First-principles data

* gamma-AgI: DFT (r2SCAN) bulk modulus 29 GPa [expt.: bulk modulus = 24.3 GPa (cubic ZnS type, mean cation polyhedral modulus, equals crystal's by symmetry)]
* LiLa3HfTiO9 in P21/c: DFT (r2SCAN) bulk modulus 126 GPa
* MoB2O6 in Cm: DFT (r2SCAN) bulk modulus 50 GPa
* CoRhBi in I-4m2: r²SCAN+rVV10 bulk modulus 124 GPa
* CsCr2OsO6 in Cmcm: r²SCAN+U bulk modulus 58 GPa
* Ta9W3Fe14 in R3m: DFT (r2SCAN) bulk modulus 205 GPa
* TiMn2 in Cmcm: DFT (r2SCAN) bulk modulus 52 GPa
* Lu3SnB in Pm-3m: DFT (r2SCAN) bulk modulus 77 GPa
* Zn5Fe5GaGeS16 in P1: DFT (r2SCAN) bulk modulus 39 GPa
* Ba3Bi2 in R-3c: r²SCAN+rVV10 bulk modulus 22 GPa
* LiFeSiO4 in C2221: DFT (r2SCAN) bulk modulus 58 GPa
* Ta5SiC4 in P63/mmc: DFT (PBEsol) bulk modulus 291 GPa